Computed values

We ran optB86b-vdW on r2SCAN geometries on vacancy-assisted Fe migration in tungsten carbide (WC) (space group #187) (C sublattice, paired with V_C, rich limits at the elemental references or the onset of spontaneous vacancy formation, other compounds not considered) (remark: the same calculation in r2SCAN missed its lab check; an upper bound; a lower path may be missing; diffusion in real samples may be far faster) and found that its Q with thermal equilibrium vacancies (W-rich limit) is 3.84 eV and its Q with thermal equilibrium vacancies (C-rich limit) is 4.33 eV. When vacancy-assisted W migration in aluminum (Al) (space group #225) (replacing aluminum, with an aluminum-site vacancy as its partner) is calculated with DFT-r2SCAN (remark: this method missed its lab check on differences between solutes), the diffusion activation energy at the equilibrium vacancy concentration is 3.43 eV and the diffusion activation energy at constant vacancy concentration is 2.70 eV. We ran optB86b-vdW on r2SCAN geometries on vacancy-assisted Au migration in rhodium silicide (RhSi) (space group #62) (substitutional on the Rh site, paired with a Rh vacancy, b < a < c setting, chemical potentials limited by the elemental phases or spontaneous vacancy formation, competing compounds neglected) (remark: the same calculation in r2SCAN missed its lab check; an upper bound; diffusion in real samples may be far faster) and found that its Q with thermal equilibrium vacancies (Rh-rich limit) is 5.36 eV and its Q with thermal equilibrium vacancies (Si-rich limit) is 3.79 eV. We ran DFT-r2SCAN on vacancy-assisted Os migration in molybdenum monocarbide (MoC) (space group #187) (C sublattice, paired with V_C, rich limits at the elemental references or the onset of spontaneous vacancy formation, other compounds not considered) (remark: this method missed its lab check; diffusion in real samples may be far faster) and found that its Q with thermal equilibrium vacancies (Mo-rich limit) is 3.62 eV and its Q with thermal equilibrium vacancies (C-rich limit) is 4.05 eV. When Hf migration by the vacancy mechanism in TaN (space group P-6m2) (on Ta's site, paired with a vacancy of Ta, rich limits set by the pure elements or spontaneous vacancies, ignoring other compounds) is calculated with DFT-r2SCAN (remark: this method missed its lab check; diffusion in real samples may be far faster), the Q with thermal equilibrium vacancies (Ta-rich limit) is 7.24 eV and the Q with thermal equilibrium vacancies (N-rich limit) is 4.58 eV. We ran RPBE on r2SCAN geometries on vacancy-assisted Ir migration in hafnium nitride (HfN) (space group #225) (Hf sublattice, paired with V_Hf, rich limits at the elemental references or the onset of spontaneous vacancy formation, other compounds not considered) (remark: the same calculation in r2SCAN missed its lab check; diffusion in real samples may be far faster) and found that its Q with thermal equilibrium vacancies (Hf-rich limit) is 3.26 eV and its Q with thermal equilibrium vacancies (N-rich limit) is 2.49 eV. When vacancy-assisted W migration in zirconium disilicide (ZrSi2) (space group #63) (on Zr's site, paired with a Zr vacancy, axes c < a < b, rich limits from the pure elements or spontaneous vacancy formation, competing phases ignored) is calculated with optB86b-vdW on r2SCAN geometries (remark: the same calculation in r2SCAN missed its lab check; an upper bound; diffusion in real samples may be far faster), the Q with thermal equilibrium vacancies (Zr-rich limit) is 7.78 eV and the Q with thermal equilibrium vacancies (Si-rich limit) is 5.77 eV. When vacancy-assisted Sn migration in trimolybdenum silicide (Mo3Si) (space group #223) (Mo sublattice, paired with V_Mo, rich limits at the elemental references or the onset of spontaneous vacancy formation, other compounds not considered) is calculated with RPBE on r2SCAN geometries (remark: the same calculation in r2SCAN missed its lab check; an upper bound; diffusion in real samples may be far faster), the Q with thermal equilibrium vacancies (Mo-rich limit) is 3.71 eV and the Q with thermal equilibrium vacancies (Si-rich limit) is 3.30 eV.